Within HISS, Hg_Hf in monoclinic HfO2 (P21/c) (net spin 1 μB at charge -1 and 0 μB at charge -2) (remark: the carrier changes its orbital on the way; the host also self-traps holes; such barriers missed their lab check, and real ones can be far lower) is found to have a Marcus-theory energy barrier to hole capture, initial charge -2 of 0.16 eV.